Calculated properties

When SrCa3Sb4S8F4 (space group No. 1) is calculated with r²SCAN+rVV10, the volume per atom is 21.2 Å3/atom.

When Ca3PbTe4 (space group No. 221) is calculated with r²SCAN+rVV10, the volume per atom is 32.7 Å3/atom.